Computed values

* NaBH3 in P63mc: DFT (r2SCAN) net magnetic moment μ 0.00 Bohr magnetons per atom
* BaUSi2O8 in Cmcm, #63: DFT (r2SCAN) net magnetic moment μ 0.00 Bohr magnetons per atom
* Pd6Ge2P in P3, #143: DFT (r2SCAN) net magnetic moment μ 0.00 Bohr magnetons per atom
* MgCd3Te4 in P-43m, #215: r2SCAN+rVV10 net magnetic moment μ 0.00 Bohr magnetons per atom
* NaCaAs in P4/nmm, #129: r2SCAN+rVV10 net magnetic moment μ 0.00 Bohr magnetons per atom
* Th4H3(NH2)N4 in P1: r2SCAN+rVV10 net magnetic moment μ 0.00 Bohr magnetons per atom
* NpHg2Cd2 in R-3m: DFT (r2SCAN) net magnetic moment μ 0.00 Bohr magnetons per atom
* ZrIr4PtAl2 in P4/mmm, #123: DFT (r2SCAN) net magnetic moment μ 0.00 Bohr magnetons per atom